First-principles data

CH₂C(O)CHC(CH₂)O/NiSi(010) (Ni/Si-terminated, axis convention b < a < c)
functional: RPBE//rev-vdW-DF2
remark: the same calculation in rev-vdW-DF2 missed its lab check
formation energy referenced to gas-phase CH₄, H₂O and H₂: 5.85 eV

initially unpassivated aluminum (110) surface with sulfur adsorbed to an areal density of 17.8 atoms/nm², reaction 1/2 S2(g) → S(surface), simulation cell with a 0.90 nm² cross-section parallel to the surface
functional: rev-vdW-DF2//r2SCAN+rVV10
remark: r2SCAN+rVV10 missed its lab check; a rebuilt layer, which a real surface needn't reach
coverage-averaged reaction energy, 0 → this coverage: -2.56 eV
average ΔE of reaction over the coverage range from 13.3 per nm² to the present coverage: -2.43 eV

elementary step COOH* + * → CO* + OH* on Rh(211)
functional: r2SCAN+rVV10//rev-vdW-DF2
remark: not checked against measurements; the slab's lower magnetic state isn't used
reaction energy with each species adsorbed separately: -1.05 eV

gas-phase reaction WO2F2 + SiH4 → WO2HF + SiH3F
functional: transition-state theory on ωB97M(2)//PBE0-D3(BJ)
remark: not checked against measurements
log10 of the rate per molecule in s⁻¹ at a co-reactant partial pressure of 100 Pa and 200 °C: -3.9
log10 of the rate per molecule in s⁻¹ at a co-reactant partial pressure of 100 Pa and 300 °C: -2.8
log10 of the rate per molecule in s⁻¹ at a co-reactant partial pressure of 100 Pa and 400 °C: -1.9

InGaZnO4 (P2/m), Mg on Zn's site next to interstitial F, Ga and Zn ordered in rows, charge 0, spin 1/2, about C1 symmetry, nucleus: O with 1 Ga at 1.81 Å, 1 Zn at 2.08 Å and 1 Mg at 2.18 Å, with the most spin
functional: PBEsol on HSE06 geometries
remark: a lower, rearranged state exists
isotropic ¹⁷O hyperfine constant A_iso: -28.7 MHz
electron–nuclear dipolar coupling constant T for ¹⁷O (A∥ = A_iso + 2T): -79.7 MHz
CQ(¹⁷O): -6.93 MHz
net spin within the atom's Voronoi cell: 0.509 electrons

gas-phase unimolecular decomposition of the Al(NCO)₃ cation to the Al(NCO)₂ cation and neutral NCO
functional: ωB97M-V//ωB97X-D3(BJ)
remark: not checked against measurements
E_diss at 0 K: 1.97 eV

cyclo[C(CC)CCHCHCHCH]_ads → cyclo[C(CC)CCCHCHCH]_ads + H_ads at the ruthenium (101̄5) surface
functional: rev-vdW-DF2
remark: not checked against measurements
reaction energy with each species adsorbed separately: 0.03 eV

Ga vacancy near the interface of Al2O3 on GaN(0001), in GaN, 3.4 Å from interface 1 (GaN (0001), Ga face, against Al₂O₃), 4 N neighbours
functional: DFT-HSE06
remark: one site in one model; a metastable level; the defect moves or rebonds away from this site; includes a wider rearrangement of the stack; this method missed its lab check; includes rebonding
vertical charge transition level above the GaN VBM (charge 0 → +1): 0.17 eV
relaxation energy after the vertical transition from charge 0 to +1: 1.22 eV
configuration coordinate displacement ΔQ for the +1/0 transition: 17.4 amu^½ Å

cobalt aluminide (CoAl) (Pm3̄m), S trapped at a vacancy of Co, S adjacent to 8 Al and 6 Co, including the cost of creating the vacancy, H₂S as S source with H₂ as by-product, elemental reservoir for the removed Co
functional: DFT-r2SCAN
remark: not checked against measurements; run without spin, though r2SCAN would give the crystal moments
E_sol (no ZPE): 3.61 eV
dissolution energy including zero-point vibrational energy: 3.51 eV

exchange reaction TaCl₅(g) + Al(N(CH₃)₂)3(g) → Ta(N(CH₃)₂)Cl₄(g) + Al(N(CH₃)₂)2Cl(g)
functional: ωB97X-D3(BJ)
length of the reacting Ta–Cl bond in the first reactant: 2.27 angstrom
Mayer's bond order for the reacting tantalum-chlorine bond in the first-listed reactant: 1.22
Hirshfeld charge of Ta in the first reactant: 0.61 e
r(Al-N) for the reacting bond of reactant 2: 1.78 angstrom
Mayer bond order of the second reactant's reacting aluminum–nitrogen bond: 1.11
Hirshfeld (stockholder) charge of aluminum in the second reactant: 0.58 e

a-In–Ga–Zn–O with cation ratio In:Ga:Zn = 2:1:2, H atom (neighbours Zn at 1.69 Å (which has 4 O), In at 2.04 Å (4 O); nearest O at 2.35 and 2.56 Å) at interstitial H (charge 0; as H on metal; nearest metals Zn at 1.7 Å, In at 2.0 Å, Zn at 3.1 Å, In at 3.2 Å and Ga at 3.3 Å)
functional: DFT-r2SCAN
remark: a learned potential made the glass; the structure isn't a minimum in HSE06; this form is never the stable one in HSE06
site-projected s spin magnetisation (PAW sphere): 0.138 electrons

CH₃CH(CH₂)NCHCNC(CH₂)CH₂* + O* → CH₃CH(CH)NCHCNC(CH₂)CH₂* + OH* on Ni(111)
functional: rev-vdW-DF2
remark: not checked against measurements
reaction energy with each species adsorbed separately: 0.05 eV

bare W(110) surface, ordered monolayer of the amine C10H6F17N (R-NH2 → RNH2*, R = 1H,1H,2H,2H-perfluorodecyl), grafting density 3.54 molecules/nm², 1 per simulation cell
functional: r2SCAN+rVV10 on rev-vdW-DF2 geometries
remark: this kind of calculation missed its lab check; such changes were mostly too negative
work function change upon coating: -1.47 eV

free pair of neutral hydrogen and indium atoms, lowest state found, φ defined by V(r) = (Z_1Z_2e²/4πε_0r)φ(r)
functional: scalar-relativistic r2SCAN
remark: not checked against measurements
screening function Φ(R = 1.2 Å): 0.00298
screening function Φ(R = 1.3 Å): -5.62e-05
screening function Φ(R = 1.4 Å): -0.00236

nitrogen substituting for oxygen in amorphous indium gallium zinc oxide (In:Ga:Zn = 5:1:6), 4-fold O site, pre-defect In–O distances 1.99/2.19/2.20/2.24 Å
functional: DFT-r2SCAN
remark: a learned potential made the glass; not checked against measurements, and a related check on crystals missed; one site in one model
reaction energy Er for occupying the vacant O site from ½N₂ (charge state going from 0 to -1, electron chemical potential at the CBM, negative if downhill): 0.88 eV
reaction energy Er for occupying the vacant O site from ½N₂ (charge state going from +2 to -1, electron chemical potential at the CBM, negative if downhill): 1.52 eV

an isolated pair of neutral Se and In atoms, lowest electronic state found
functional: scalar-relativistic r2SCAN
remark: the basis may hold a barely bound electron too tightly
energy of the second-lowest electron configuration found relative to the lowest at r = 0.4 Å: 0.88 eV

perovskite-structured SrTiO₃, film orientation: (001), in-plane lattice: clamped to CaRuO₃, space group: I4cm, axes: pseudocubic with a ≤ b
functional: DFT-PBEsol
remark: the same calculation in PBEsol on the r2SCAN+rVV10 structure missed its lab check
high-frequency dielectric constant along a: 6.21
clamped-ion permittivity along the b axis: 6.21
c-axis electronic dielectric constant: 5.71

the gas-phase ion-pair formation e⁻ + TeH(SiH3) → Te(SiH3)⁺ + H⁻ + e⁻
functional: r2SCAN-D4//ωB97X-D3(BJ)
remark: not checked against measurements
thermodynamic threshold energy at 0 K: 10.52 eV

Br-terminated Si(100)-(2×1), one Br per dimer atom, etch step (*Si)2SiBr2 + Br2(g) → (*Si)SiBr3 + *SiBr (Br2 breaking the Si-Si back bond; once the site has reacted with 1 Br2), simulation cell with a 1.18 nm² cross-section parallel to the surface
functional: r2SCAN+rVV10
remark: not checked against measurements; includes the strain of a crowded layer; one ligand starts as a bridge to another atom; other bonds change too
energy change from the separated reactants to the product: -0.46 eV

Ta₃N₅ with an amorphous structure, reaction Ta-N + HF → Ta-F + H-N of one molecule with one Ta-N bond, one representative bond of length 2.16 Å between the attacked Ta (bound to 7 N) and the departing N (bound to 4 Ta, at 101°, 102° and 138° to the bond)
functional: r2SCAN+rVV10
remark: a learned potential made the glass; the molecule falls apart with no barrier; the search may have missed a lower form
computed product-state energy gap of the cell at the Gamma point: 1.51 eV

aqueous cleavage of the Si-O bond of Si(OH)3-OH by F⁻ with NH4⁺, 3 more waters included explicitly, 1 mol dm⁻³ etchant with its components already associated, proceeds associatively
functional: ωB97M-V/C-PCM//B3LYP-D4
remark: this method missed its lab check
ΔG‡ at 25 °C (maximum rise in G from the reactants or any prior minimum): 45.7 kJ mol⁻¹
base-10 logarithm of the per-bond Eyring rate in s⁻¹ at 25 °C and a pre-associated etchant concentration of 1 mol L⁻¹: 4.8

the reactant complex of the gas-phase insertion MoOCl3 + SiCl2 → MoO(SiCl3)Cl2, doublet
functional: ωB97M-V//ωB97X-D3(BJ)
remark: not checked against measurements
relative enthalpy ΔH at 298 K (isolated reactants taken as zero): -73.6 kJ mol⁻¹

BH₂N(CH₃)₂* dissociation to BHN(CH₃)₂* + H* at the (110) surface of molybdenum
functional: RPBE//rev-vdW-DF2
remark: not checked against measurements
reaction energy with each species adsorbed separately: -0.06 eV

gas-phase negative ion formation via e⁻ + RuOI₂ → RuI₂⁻ + O
functional: PBE0-D3(BJ)//ωB97X-D3(BJ)
remark: not checked against measurements; a ground state's spin is unsure
thermodynamic threshold energy at 0 K: 1.42 eV

a-Al₂O₃ (7.2 OH/nm²), reaction Mo(CO)6 → Mo(CO)5* + CO at a full inhibitor layer of pivalic acid (bound by tBuCOOH + OH* → C5H9O2* + H2O; 3.6 per nm²), less one molecule per cell,, 1.11 nm² slab cell, gas phase at 10 Pa
functional: transition-state theory on optB88-vdW//r2SCAN+rVV10
remark: not checked against measurements; one patch of a glass that a learned potential made; the slab has a lower form; with estimated vibrations
base-10 logarithm of the per-site net rate in s⁻¹ at 150 °C, assuming no competing reactions: -15.9
base-10 logarithm of the per-site net rate in s⁻¹ at 250 °C, assuming no competing reactions: -12.9
base-10 logarithm of the per-site net rate in s⁻¹ at 350 °C, assuming no competing reactions: -10.9

amorphous HfSiO4, one H2O molecule, at one cell's bottleneck, centred 1.37 Å from the nearest atom of the undisturbed glass, closest contact H to O 1.70 Å
functional: r2SCAN+rVV10
remark: a learned potential made the glass; bonds of the glass change; for the intact gas, which may also react with the glass; the barrier is only a lower bound for its path
hop length d over the migration barrier: 1.1 angstrom
largest net host-atom displacement for the hop across the barrier: 0.9 angstrom
migration energy Em for that individual jump from its shallower side, computed with coarser settings: 0.14 eV
single-hop migration barrier from the deeper site (coarser settings): 0.30 eV

CoSi (P213), C migration by the interstitial mechanism, under 1 bar each of CH4 and H2, as if the solution stayed dilute and no compound formed
functional: r2SCAN+rVV10 + harmonic transition-state theory on rescaled r2SCAN geometries and vibrations
remark: not checked against measurements
log10 permeability in atoms/(m·s) at 100 °C: -52.2
log10 permeability in atoms/(m·s) at 400 °C: -16.6
log10 permeability in atoms/(m·s) at 800 °C: 0.1

copper dialuminide (CuAl₂) (I4/mcm), P trapped at a vacancy of Cu, P neighboring 2 Cu and 8 Al, vacancy creation included, reference states: P2(g) for added P, elemental copper for removed Cu
functional: DFT-r2SCAN
remark: not checked against measurements
E_sol (no ZPE): 0.07 eV
dissolution energy including zero-point vibrational energy: 0.08 eV

dissociation of adsorbed CH₂CHC into adsorbed CHCHC and H on the N/Ti-terminated TiN(100) surface
functional: harmonic transition-state theory on optB88-vdW//rev-vdW-DF2
remark: the same calculation in rev-vdW-DF2 missed its lab check on barriers
200 °C forward rate constant, log10(k/s⁻¹): 0.1
300 °C forward rate constant, log10(k/s⁻¹): 2.3
400 °C forward rate constant, log10(k/s⁻¹): 3.9
log10 of the reverse rate coefficient in s⁻¹ per surface site at 300 °C, for unit coverages of the reacting species: 8.9

CO adsorbed on Si-terminated tetragonal MoSi₂(112), 1.24 nm² of surface per periodic cell
functional: RPBE//rev-vdW-DF2
remark: not checked against measurements; the surface itself rearranges; lies above a mixture of thinner and denser layers in rev-vdW-DF2
coverage-averaged adsorption energy at 3.2/nm², per adsorbate, negative when stable: -0.14 eV
coverage-averaged adsorption energy at 4.8/nm², per adsorbate, negative when stable: -0.15 eV

zincblende Si₀.₅Ge₀.₅, Pᵢ diffusion, an ordered alloy, path: the lowest for long-range travel, charge -1
functional: DFT-r2SCAN
remark: a rival form or path lies close; not checked against measurements
migration volume (positive if pressure raises the barrier): 0.8 Å^3
strain derivative of the migration barrier for biaxial strain in the (001) plane (tensile positive), minimum over orientations: -107 meV/%
dE_m/dε for in-plane biaxial strain, (001) plane (ε > 0 in tension, max. over orientations): 197 meV/%
lower limit over orientations of the slope of hopping barrier versus tensile strain, uniaxial loading along [110]: -61 meV/%
largest (most positive) strain coefficient of the migration energy among orientations, under uniaxial tension along [110]: 121 meV/%

a-In–Ga–Zn–O with cation ratio In:Ga:Zn = 1:3:6, O atom (bonded to 2 Ga and 1 Zn; 2.82 Å from the defect) at an O vacancy holding one H (charge -1; as H on metal; the missing O was bonded to 1 Ga and 3 Zn; nearest metals Ga at 1.7 Å, Zn at 2.0 Å, Zn at 2.7 Å, Zn at 3.1 Å and Zn at 3.2 Å)
functional: LAK on r2SCAN geometries
remark: such values missed their lab check; a learned potential made the glass; it may ionize in a larger cell; metals trap two of the electrons, and in HSE06 such forms are almost never as stable as charge +1
¹⁷O C_Q: 5.41 MHz